Calculations on a (100) thin film of WNb (about 10 Å thick, with Ta for the outermost Nb) with optB88-vdW yield a density of states within about 0.2 eV of the Fermi level of 1.179 states/eV per atom. Calculations on the (100) surface of Ti3CN2 (C2/m) (9.0 Å film) with LDA (remark: doubtful: it includes the strain energy of another functional's geometry) yield a surface energy of 3.81 J/m².